formula; space group; method; formation enthalpy [eV atom⁻¹]
Co-Rh-Ga-Al compound Co2Rh2Ga3Al; No. 224; r²SCAN; -0.54
Nb8Si11As5; No. 99; r²SCAN; -0.56